optB88-vdW//rev-vdW-DF2 run on AlClF adsorbed on Al-terminated Ni2Al3(10-11) (remark: the same calculation in rev-vdW-DF2 missed its lab check) finished: formation energy taking Al(s), HCl(g), HF(g) and H2(g) as the reference states = -3.91 eV
PBE0-D3(BJ)//ωB97X-D3(BJ) run on gas-phase protolysis Al(CH3CH(CH3)O)(CH3)(OH) + H2O → Al(CH3CH(CH3)O)(OH)2 + CH4 finished: ΔH_rxn at 298 K = -124.9 kJ mol⁻¹
HSE06 run on an O vacancy with added 2 F near the interface of SiO2 on GaN(1-100), 0.7 Å into the amorphous SiO2 from interface 1 (remark: one site in one model) finished: total spin magnetisation in charge state +1 = 1 Bohr magnetons, maximum Hirshfeld spin moment on a single atom (N), charge state +1 = 0.75 Bohr magnetons
r2SCAN run on wurtzite InN (space group P63mc), Y on In's site, neutral finished: off-center displacement of Y = 0.03 Å
PBE0-D4//rev-vdW-DF2 run on solid OsF6, molecular crystal, space group Pnma, 4 formula units per primitive cell (remark: the same calculation in rev-vdW-DF2 missed its lab check on differences between like compounds; the crystal's electronic state is unsure; a free molecule's electronic state is unsure) finished: static energy of sublimation ΔE_sub, phonons and molecular vibrations excluded = 38.3 kJ mol⁻¹, subl. enthalpy (298 K) = 32.5 kJ mol⁻¹, D4 vdW part of the vibrationless sublimation energy = 45.3 kJ mol⁻¹
r²SCAN+rVV10 run on TiO2 (anatase, 12 f.u.) with Ti partially replaced by 2 Mg and 4 Sb, lowest arrangement found, stress-free, space group P-1 (remark: not checked against measurements) finished: largest O displacement magnitude u_max from ideal positions = 0.11 Å
harmonic transition-state theory on rev-vdW-DF2 run on surface reaction Ti(cyclo[CCHCHCHCH])Cl3(ads) → TiCl3(ads) + cyclo[CCHCHCHCH](ads) on Ti5Si3(0001) with Si/Ti termination (remark: this method missed its lab check on barriers; a bond is so stretched that an adsorbate may be little more than its pieces; the program warned about an electronic state) finished: log10(k1/s⁻¹), forward step, T = 200 °C = 8.7, log10(k1/s⁻¹), forward step, T = 300 °C = 9.5, log10(k1/s⁻¹), forward step, T = 400 °C = 10.0
PBE0-D3(BJ)//ωB97X-D3(BJ) run on the gas-phase oxygen transfer NbHCp2 + N2O → NbH(O)Cp2 + N2 (remark: the same calculation in ωB97M-V missed its lab check on transition metals' reaction enthalpies) finished: ΔH_rxn at 298 K = -370.6 kJ mol⁻¹
LAK run on C_N substitution in the TiN(001)/amorphous Al2O3/TiN(001) sandwich containing 5.2 extra O per nm², in the electrode's outer plane at interface 1, at a site bonded to 5 Ti, 8.6×10¹³ per cm² (remark: one site in one model) finished: net Bader charge of the C atom = -1.85 e
HSE06 run on 4H-silicon carbide, Be-Cl pair (Be_Si–Cl_C), 4H polytype, charge 0, spin 1/2, on the hexagonal site of C and the quasi-cubic site of Si, about C1 symmetry, nucleus: Si with 3 C at 1.83 Å, 1 Cl at 2.50 Å and 3 Si at 2.63 to 2.65 Å, with the most spin (remark: the isotropic part lacks core polarization) finished: isotropic HFCC of ²⁹Si = -105 MHz, anisotropic part b of the silicon-29 hyperfine interaction (where A∥ = a + 2b) = -45.9 MHz
r²SCAN on HSE06 geometries run on gallium nitride, Mn-Li pair (Mn_Ga–Li_i), charge +1, spin 2, about C1 symmetry finished: total spin population on the Ga atoms = 0.12 electrons, total spin population on the Li atoms = 0.03 electrons, total spin population on the Mn atoms = 3.70 electrons, total spin population on the N atoms = 0.15 electrons
HSE06 at r²SCAN's lattice run on beta-Si3N4 (space group P63/m), Ge on Si's site next to Mg on Si's site, charge -1, Cs symmetry, local vibrational mode: the highest of 2, mostly of atoms other than the defect's Mg finished: harmonic vibrational frequency = 1224 cm-1